Computed values

Zr3Ir2PdZnIn2 (Amm2) | MACE-MPA-0 (machine-learned potential) | shear modulus (Hill average): 46.27 GPa | Young's modulus (Hill average): 123.3 GPa | Poisson's ratio (Hill average): 0.333 | longitudinal speed of sound in a polycrystal: 4.205 km/s | transverse speed of sound in a polycrystal: 2.105 km/s | elastic Debye temperature: 264.8 K
InGa2Al3N6 (P3m1, #156), (0001) in-plane biaxial strain of -1.5% | PBEsol | energy relative to the unstrained cell: 6.690 meV/atom | mean in-plane stress, positive in tension: -6.170 GPa
Zr3CrSe6 (R-3) | PBEsol | energy of formation: -1.21 eV per atom
RuCo3Ni (R3m) | PBEsol | volume: 11.1 Å³ per atom